Simulation summary

r2SCAN meta-GGA run on ZB gallium arsenide, nearest-neighbor H(i)–C(As) pair, charge state 0 (remark: such values missed their lab check; one k-point can split like atoms by about 0.3 eV) finished: arsenic 3d initial-state chemical shift in binding energy, referenced to the perfect lattice and averaged over the 4 atoms in the lower-valued of 2 distinct sets lying 3.9 Å from the centre of the defect = -0.06 eV, arsenic 3d initial-state chemical shift in binding energy, referenced to the perfect lattice and averaged over the 3 atoms in the higher-valued of 2 distinct sets lying 3.9 Å from the centre of the defect = 0.20 eV, As 3d ΔBE (initial state, defective minus perfect crystal, 3-atom average at 4.2 Å from the defect center) = -0.12 eV